the reaction Ru(EtCp)(dmpd)* → Ru(dmpd)* + (EtCp)* on Ru(10-15) precovered with 5.9 NH per nm², 1.69 nm² cell, dmpd: 2,4-dimethylpentadienyl by harmonic transition-state theory on RPBE//rev-vdW-DF2 (remark: the layer rearranges into a higher form than its reference, and a lower one may exist; the barrier may be far too high, as the path may not begin at the reactant's lowest pose; the saddle has no imaginary mode on a rigid slab; the search may have missed a lower arrangement of the layer; may be too fast, as any rise to the separated fragments isn't counted; the reactant is unbound in this method, so this means little) -> log10(k_f/s⁻¹) at 200 °C 1.2, log10(k_f/s⁻¹) at 300 °C 3.3, log10(k_f/s⁻¹) at 400 °C 4.7
reaction Ru(acac)2(CO)* → Ru(acac)(CO)* + acac* on Al/Ru-terminated RuAl(110), acac: acetylacetonate by harmonic transition-state theory on rev-vdW-DF2 (remark: this method missed its lab check on barriers) -> log10(k_f/s⁻¹) at 200 °C 10.3, log10(k_f/s⁻¹) at 300 °C 10.7, log10(k_f/s⁻¹) at 400 °C 11.1, log₁₀(k_−1/s⁻¹), reverse step, per site with θ = 1 for each reacting adsorbate, T = 300 °C 6.7
the reaction HI* → H* + I* on Rh(111) precovered with 9.9 CO per nm², 1.01 nm² cell by harmonic transition-state theory on rev-vdW-DF2 (remark: this method missed its lab check on clean surfaces' barriers; the layer rearranges into a higher form than its reference, and a lower one may exist) -> log10(k_f/s⁻¹) at 200 °C 6.6, log10(k_f/s⁻¹) at 300 °C 7.7, log10(k_f/s⁻¹) at 400 °C 8.4
elementary step Si2H6* → SiH3SiH2* + H* on the Si termination of Mo3Si(110) at 8.9 nm⁻² Cl precoverage, 1.35 nm² cell by harmonic transition-state theory on r2SCAN+rVV10//rev-vdW-DF2 (remark: the same calculation in rev-vdW-DF2 missed its lab check on clean surfaces' barriers; an adsorbed state may be short-lived; the layer rearranges into a higher form than its reference, and a lower one may exist; no saddle, and the path may rise further) -> log10(k_f/s⁻¹) at 200 °C -1.1, log10(k_f/s⁻¹) at 300 °C 0.8, log10(k_f/s⁻¹) at 400 °C 2.2
reaction CH* → C* + H* on Al/Cu-terminated η2-CuAl(001) (axes b < c < a) by harmonic transition-state theory on r2SCAN+rVV10//rev-vdW-DF2 (remark: the same calculation in rev-vdW-DF2 missed its lab check on barriers) -> log10(k_f/s⁻¹) at 200 °C -8.9, log10(k_f/s⁻¹) at 300 °C -5.0, log10(k_f/s⁻¹) at 400 °C -2.3, log₁₀(k_−1/s⁻¹), reverse step, per site with θ = 1 for each reacting adsorbate, T = 300 °C 3.6
reaction Hf(cyclo[CCHCHCHCH])(Cp)* → Hf(cyclo[CCHCHCHCH])* + (Cp)* on Hf/N-terminated HfN(100) by harmonic transition-state theory on RPBE//rev-vdW-DF2 (remark: DFT didn't follow the whole path) -> log10(k_f/s⁻¹) at 200 °C 0.4, log10(k_f/s⁻¹) at 300 °C 2.5, log10(k_f/s⁻¹) at 400 °C 4.1
reaction cyclo[C(CH3)(SiI2)CHCHCHCH]* → cyclo[C(CH3)(SiI)CHCHCHCH]* + I* on Si-terminated ZrSi2(021) (axes c < a < b) by harmonic transition-state theory on optB88-vdW//rev-vdW-DF2 (remark: the same calculation in rev-vdW-DF2 missed its lab check on barriers; the saddle has no imaginary mode on a rigid slab; the barrier may be too low, as DFT didn't follow the whole path) -> log10(k_f/s⁻¹) at 200 °C 10.5, log10(k_f/s⁻¹) at 300 °C 10.9, log10(k_f/s⁻¹) at 400 °C 11.1, log₁₀(k_−1/s⁻¹), reverse step, per site with θ = 1 for each reacting adsorbate, T = 300 °C 2.4
the reaction Al(C2H5)(CH3)* → Al(CH3)* + C2H5* on Al-terminated D023-ZrAl3(110) by harmonic transition-state theory on optB88-vdW//rev-vdW-DF2 (remark: the same calculation in rev-vdW-DF2 missed its lab check on barriers) -> log10(k_f/s⁻¹) at 200 °C 12.5, log10(k_f/s⁻¹) at 300 °C 12.5, log10(k_f/s⁻¹) at 400 °C 12.4, log₁₀(k_−1/s⁻¹), reverse step, per site with θ = 1 for each reacting adsorbate, T = 300 °C 10.6
reaction MoH2Cp2* → MoH2(Cp)* + (Cp)* on Si-terminated tetragonal MoSi2(112) precovered with 6.1 Cl per nm², 1.65 nm² cell by harmonic transition-state theory on optB88-vdW//rev-vdW-DF2 (remark: the same calculation in rev-vdW-DF2 missed its lab check on clean surfaces' barriers; the surface itself rearranges; includes a transfer of charge that depends on the cell, and is probably overstated; the layer rearranges into a higher form than its reference, and a lower one may exist; the search may have missed a lower arrangement of the layer; may include a further rebuilding of the surface; DFT didn't follow the whole path; may be too fast, as any rise to the separated fragments isn't counted) -> log10(k_f/s⁻¹) at 200 °C -15.0, log10(k_f/s⁻¹) at 300 °C -10.2, log10(k_f/s⁻¹) at 400 °C -6.8
reaction of adsorbed AlCl3 with adsorbed CuI to form adsorbed AlCl3I and an adsorbed copper atom on Al/Cu-terminated θ-CuAl2(101) by harmonic transition-state theory on rev-vdW-DF2 (remark: this method missed its lab check on barriers; only an estimate, as no saddle converged; further bonds break past the saddle) -> 200 °C forward rate constant per site at unit coverages, log10(k/s⁻¹) 4.2, 300 °C forward rate constant per site at unit coverages, log10(k/s⁻¹) 5.7, 400 °C forward rate constant per site at unit coverages, log10(k/s⁻¹) 6.7, log₁₀(k_−1/s⁻¹), reverse step, per site with θ = 1 for each reacting adsorbate, T = 300 °C 11.0
AlH(CH3)2_ad → AlH(CH3)_ad + CH3_ad on I-precovered Al3Ti(110) (Al-term., 6.4 I_ad/nm²), 1.4 nm² cell by harmonic transition-state theory on optB88-vdW//rev-vdW-DF2 (remark: the same calculation in rev-vdW-DF2 missed its lab check on clean surfaces' barriers; the surface itself rearranges; the layer rearranges into a lower form than its reference; an adsorbed state may be short-lived; the layer has a lower arrangement that the search missed; counts from the reactant's rearranged layer) -> log10(k_f/s⁻¹) at 200 °C 5.9, log10(k_f/s⁻¹) at 300 °C 6.9, log10(k_f/s⁻¹) at 400 °C 7.7
the reaction AlH(iPr-amd)* → Al(iPr-amd)* + H* on Al-terminated NiAl(100), iPr-amd: N,N'-diisopropylacetamidinate by harmonic transition-state theory on RPBE//rev-vdW-DF2 -> log10(k_f/s⁻¹) at 200 °C 2.9, log10(k_f/s⁻¹) at 300 °C 4.8, log10(k_f/s⁻¹) at 400 °C 6.2, log₁₀(k_−1/s⁻¹), reverse step, per site with θ = 1 for each reacting adsorbate, T = 300 °C 5.5